Relaxed structures from a DFT study of the reaction CH3CH2I* → C2H5* + I* on Ir(111) precovered with 7.8 Cl per nm²

They can include metastable forms and reference structures, such as a clean host or a free molecule. Learned potentials proposed many of the starting structures, and made any amorphous part.

A slab (Cl8Ir96), relaxed in rev-vdW-DF2 with the first 64 atoms held:
104
Lattice="10.9144 0 0 -5.4572 9.4522 0 0 0 30" pbc="T T F"
Ir 1.364 0.788 6
Ir 4.093 0.788 6
Ir 6.822 0.788 6
Ir 9.55 0.788 6
Ir 0 3.151 6
Ir 2.729 3.151 6
Ir 5.457 3.151 6
Ir 8.186 3.151 6
Ir -1.364 5.514 6
Ir 1.364 5.514 6
Ir 4.093 5.514 6
Ir 6.822 5.514 6
Ir -2.729 7.877 6
Ir 0 7.877 6
Ir 2.729 7.877 6
Ir 5.457 7.877 6
Ir 0 0 8.228
Ir 2.729 0 8.228
Ir 5.457 0 8.228
Ir 8.186 0 8.228
Ir -1.364 2.363 8.228
Ir 1.364 2.363 8.228
Ir 4.093 2.363 8.228
Ir 6.822 2.363 8.228
Ir -2.729 4.726 8.228
Ir 0 4.726 8.228
Ir 2.729 4.726 8.228
Ir 5.457 4.726 8.228
Ir -4.093 7.089 8.228
Ir -1.364 7.089 8.228
Ir 1.364 7.089 8.228
Ir 4.093 7.089 8.228
Ir 0 1.575 10.456
Ir 2.729 1.575 10.456
Ir 5.457 1.575 10.456
Ir 8.186 1.575 10.456
Ir -1.364 3.938 10.456
Ir 1.364 3.938 10.456
Ir 4.093 3.938 10.456
Ir 6.822 3.938 10.456
Ir -2.729 6.301 10.456
Ir 0 6.301 10.456
Ir 2.729 6.301 10.456
Ir 5.457 6.301 10.456
Ir -4.093 8.665 10.456
Ir -1.364 8.665 10.456
Ir 1.364 8.665 10.456
Ir 4.093 8.665 10.456
Ir 1.364 0.788 12.684
Ir 4.093 0.788 12.684
Ir 6.822 0.788 12.684
Ir 9.55 0.788 12.684
Ir 0 3.151 12.684
Ir 2.729 3.151 12.684
Ir 5.457 3.151 12.684
Ir 8.186 3.151 12.684
Ir -1.364 5.514 12.684
Ir 1.364 5.514 12.684
Ir 4.093 5.514 12.684
Ir 6.822 5.514 12.684
Ir -2.729 7.877 12.684
Ir 0 7.877 12.684
Ir 2.729 7.877 12.684
Ir 5.457 7.877 12.684
Ir 0.002 0.003 14.899
Ir 2.73 0.008 14.936
Ir 5.481 0.008 14.944
Ir -1.357 2.359 14.896
Ir 1.359 2.357 14.896
Ir 4.102 2.355 14.888
Ir 6.815 2.352 14.901
Ir -2.721 4.73 14.885
Ir 0.015 4.718 14.944
Ir 2.729 4.734 14.895
Ir -4.075 7.082 14.895
Ir -1.346 7.096 14.872
Ir 4.087 7.08 14.904
Ir 5.466 4.724 14.958
Ir 1.374 7.089 14.963
Ir 2.745 9.449 14.961
Ir 2.732 1.537 17.071
Ir 8.2 1.56 17.068
Ir -1.332 3.936 17.061
Ir 1.344 3.942 17.066
Ir 4.125 3.947 17.064
Ir 6.817 3.959 17.078
Ir -2.697 6.315 17.085
Ir -0.006 6.308 17.105
Ir 5.488 6.269 17.084
Ir -4.043 8.666 17.075
Ir -1.363 8.675 17.056
Ir 4.1 8.665 17.064
Ir 0.008 1.561 17.153
Ir 5.459 1.581 17.15
Ir 2.744 6.28 17.157
Ir 1.382 8.668 17.176
Cl 2.683 3.119 18.924
Cl 8.19 3.227 18.974
Cl 5.562 7.817 18.982
Cl -1.357 6.6 19.14
Cl 1.638 8.808 19.443
Cl -0.026 1.547 19.481
Cl 5.337 1.734 19.458
Cl 2.832 6.104 19.465
